Calculations on a Zn–La defect pair (Zn$_\text{Al}$–La$_\text{Al}$) in α-alumina (#167) (lowest formation energy configuration for each q) with HSE (remark: the supercell may bias an open shell's anisotropy; not checked against measurements) yield a thermodynamic transition level ε(0/-1) relative to the valence band maximum at a hydrostatic volumetric strain of -1.5% of 1.691 eV, a thermodynamic transition level ε(0/-1) relative to the valence band maximum at a hydrostatic volumetric strain of +1.5% of 1.658 eV, a defect level E(0/-1) − E$_v$, (001) biaxial strain of -2% of 1.765 eV, a defect level E(0/-1) − E$_v$, (001) biaxial strain of +2% of 1.386 eV, a Fermi level above E$_V$ at which the stable charge state changes between 0 and -1, for the lowest-energy defect orientation at -1% strain under uniaxial stress along [100] of 1.707 eV and a Fermi level above E$_V$ at which the stable charge state changes between 0 and -1, for the lowest-energy defect orientation at +1% strain under uniaxial stress along [100] of 1.651 eV.